First-principles data

Sn2Pb3Se3S2 (space group Cm) by r²SCAN -> mean distance from S to its 6 nearest neighbours 3.009 Å, mean distance from Se to its 6 nearest neighbours 3.065 Å